Simulation summary

| Formula | Space group | Functional | Result |
|---|---|---|---|
| LaScPt$_2$Zn | I-4m2 | r²SCAN | resistivity–mean free path product along the worst axis 18.2 ×10⁻¹⁶ Ω m² |
| NiPd$_2$Zn$_3$ | P4/mmm | r²SCAN | resistivity–mean free path product along the worst axis 12.2 ×10⁻¹⁶ Ω m² |
| Ba$_2$Au$_5$Ga$_4$ | Fmmm | r²SCAN | resistivity–mean free path product along the worst axis 24.5 ×10⁻¹⁶ Ω m² |
| NbRuPd2 | Pmma | r²SCAN | resistivity–mean free path product along the worst axis 21.1 ×10⁻¹⁶ Ω m² |
| WMo | P2$_1$/m | r²SCAN | resistivity–mean free path product along the worst axis 7.84 ×10⁻¹⁶ Ω m² |
| Cr$_2$IrC | P6$_3$/mmc | r²SCAN | resistivity–mean free path product along the worst axis 19.2 ×10⁻¹⁶ Ω m² |
| Zr$_3$AgGa$_3$ | C2/m | r²SCAN | resistivity–mean free path product along the worst axis 32.6 ×10⁻¹⁶ Ω m² |
| Pt5In | C2/m | r²SCAN | resistivity–mean free path product along the worst axis 12.4 ×10⁻¹⁶ Ω m² |
| NiPt | Pm | r²SCAN | resistivity–mean free path product along the worst axis 15.4 ×10⁻¹⁶ Ω m²; spin polarization P of the electric current 44 % |
| SrNi | Cmcm | r²SCAN | resistivity–mean free path product along the worst axis 42.5 ×10⁻¹⁶ Ω m² |
| Zr$_6$RhTe$_2$ | P-62m | r²SCAN | resistivity–mean free path product along the worst axis 56.7 ×10⁻¹⁶ Ω m² |
| Mg$_{12}$In$_6$Ga | R-3 | r²SCAN | resistivity–mean free path product along the worst axis 19.7 ×10⁻¹⁶ Ω m² |
| Sc$_3$PtGa$_2$ | P4/mmm | r²SCAN | resistivity–mean free path product along the worst axis 26.9 ×10⁻¹⁶ Ω m² |
| Y$_3$PtZn$_3$Si$_2$ | P-62m | r²SCAN | resistivity–mean free path product along the worst axis 26.2 ×10⁻¹⁶ Ω m² |
| SrRhSi$_2$ | Cmcm | r²SCAN | resistivity–mean free path product along the worst axis 28.1 ×10⁻¹⁶ Ω m² |
| HgBiAs | P3m1 | r2SCAN+rVV10 | resistivity–mean free path product along the worst axis 25.3 ×10⁻¹⁶ Ω m² |
| Sc$_2$Ti$_2$SbAs | I4mm | r²SCAN | resistivity–mean free path product along the worst axis 44.9 ×10⁻¹⁶ Ω m² |
| Sc$_3$Ni$_2$Sn$_4$ | C2/m | r²SCAN | resistivity–mean free path product along the worst axis 47.2 ×10⁻¹⁶ Ω m² |
| Sr2CaPd3Bi4 | P-4m2 | r2SCAN+rVV10 | resistivity–mean free path product along the worst axis 70.9 ×10⁻¹⁶ Ω m² |
| Mn3Ta2S8 | Pbam | r²SCAN | resistivity–mean free path product along the worst axis 521 ×10⁻¹⁶ Ω m²; spin polarization P of the electric current -100 % |
| Sr$_2$CaPd$_8$Pt | R-3m | r²SCAN | resistivity–mean free path product along the worst axis 35.9 ×10⁻¹⁶ Ω m² |
| PrMn7O12 | C2/m | r2SCAN+U | resistivity–mean free path product along the worst axis 57.3 ×10⁻¹⁶ Ω m²; spin polarization P of the electric current 100 % |
| La$_6$Bi$_5$Te | C2/m | r2SCAN+rVV10 | resistivity–mean free path product along the worst axis 49.3 ×10⁻¹⁶ Ω m² |
| Mg$_2$Rh$_3$Ga$_2$ | C2/m | r²SCAN | resistivity–mean free path product along the worst axis 16.0 ×10⁻¹⁶ Ω m² |